DFT results

In₂GaAs₃ (I4̄m2)
functional: DFT-LDA
formation energy: -0.24 eV per atom

KLiTaNbO6 (R3), 1 + 1 superlattice
functional: SevenNet-l3i5 (machine-learned potential)
remark: doubtful
formation energy: -2.53 eV per atom

Sn₄S₃Se₄Te (P3m1)
functional: rev-vdW-DF2
formation energy: -0.34 eV per atom

NiAs-type MoN (P63/mmc)
functional: PET-OMat-S (machine-learned potential)
formation energy: -0.49 eV per atom
lab value: MoN (phase not stated): formation enthalpy = -70 kJ/mol

Ti₂AlBi (Pmma)
functional: DFT-LDA
remark: doubtful
formation energy: -0.10 eV per atom

HgPbO₃ (R3̄c)
functional: MACE-MPA-0 (machine-learned potential)
formation energy: -0.74 eV per atom

Zr2TaTiSi4 (Pm), 1 + 1 superlattice
functional: vdW-DF-cx
formation energy: -0.81 eV per atom

MnP-type palladium monosilicide (Pnma)
functional: DFT (PBEsol)
formation energy: -0.61 eV per atom
lab value: formation enthalpy = -57.8 kJ/mol

GdScO3 (P-3m1), 2 + 2 superlattice
functional: MACE-MPA-0 (machine-learned potential)
formation energy: -3.52 eV per atom

HfTiPd₂Cd₂Zn₂ (Pmm2), 1 + 1 superlattice
functional: rSCAN
remark: doubtful: it includes the strain energy of another functional's geometry
formation energy: -0.25 eV per atom

ZrTiSi₂ (Pmn2₁)
functional: DFT (PBE)
remark: doubtful: it includes the strain energy of another functional's geometry
formation energy: -0.83 eV per atom

Hf₃ZrSiCN₂ (Pm), 1 + 1 superlattice
functional: DFT (PBEsol)
formation energy: -1.15 eV per atom

AlInGaSb₃ (P4̄m2), 1 + 1 superlattice
functional: MACE-MPA-0 (machine-learned potential)
formation energy: -0.14 eV per atom

Ca2N (R-3m)
functional: r²SCAN+D3(BJ)
remark: doubtful: it includes the strain energy of another functional's geometry
formation energy: -0.94 eV per atom

YCu2SiGe (I4mm)
functional: r2SCAN meta-GGA
remark: doubtful: it includes the strain energy of another functional's geometry
formation energy: -0.60 eV per atom

ZnCdO₂ (P4̄m2)
functional: WC
formation energy: -1.28 eV per atom

Sc2InN3 (Immm)
functional: DFT (PBEsol)
formation energy: -1.30 eV per atom

WS2, sheet
functional: DFT (PBEsol)
remark: doubtful: it includes the strain energy of another functional's geometry
formation energy: -0.91 eV per atom

ZrTaSi₂ (Pmn2₁)
functional: DFT (PBEsol)
formation energy: -0.75 eV per atom

NiPd (P4/mmm), 3 + 3 superlattice
functional: DFT (PBE)
formation energy: 0.03 eV per atom

Mg₂TeSe (P4/nmm), 2 + 2 superlattice
functional: SevenNet-l3i5 (machine-learned potential)
formation energy: -0.99 eV per atom

ZrSnSe₄ (C2/m)
functional: PBE+D3(BJ)
formation energy: -0.79 eV per atom

LiAu3 (P63/mmc)
functional: RPBE
remark: doubtful: it includes the strain energy of another functional's geometry
formation energy: -0.30 eV per atom

PdRuCo8 (P2/m), 1 + 1 superlattice
functional: r2SCAN meta-GGA
remark: doubtful: it includes the strain energy of another functional's geometry
formation energy: 0.08 eV per atom